{"compound": "gaseous [Pb(NEtMe)2]2", "method": "PBE0-D3(BJ)", "shortest Pb-N distance (centre to ligand) [Å]": 2.175, "longest Pb-N distance (centre to ligand) [Å]": 2.390, "intrinsic atomic orbital charge on the central Pb [e]": 0.68, "Bader charge on the central Pb [e]": 1.07, "distance between the two central atoms [Å]": 3.621}